Computed values

[r2SCAN-D4/SMD//B3LYP-D4] TaO(OH)2–OTaO(OH)2 + H3O⁺(aq) (Ta–O acid hydrolysis, Ta2O5 cluster model), 2 additional explicit water molecules, 1 M etchant, hydrolysis (remark: this method missed its lab check; no saddle was found, so a constrained structure stands in for it; includes the metal's uptake of water; the metal may hold too few waters; forms with a further bridge, which can be much lower, were left out): free energy barrier to Ta–O bond breaking measured from the isolated reactants at 25 °C = -25.6 kJ mol⁻¹
[PBE0-D3(BJ)/SMD//B3LYP-D4] aqueous germanium–germanium bond oxidation in the Ge(GeH3)2(OH)–GeH3 cluster model of Ge with peracetic acid as the oxidant, 3 additional explicit water molecules, 1 M etchant, single-step oxidation (remark: this method missed its lab check): Gibbs energy of the transition state relative to the separated reactants (2 Ge-O bonds form, Ge-Ge breaks, O-O breaks and H transfer, 25 °C) = 107.1 kJ mol⁻¹